First-principles data

Ta2NbMo3 intermetallic (No. 166) by DFT (PBEsol) -> E_form 0.04 eV atom⁻¹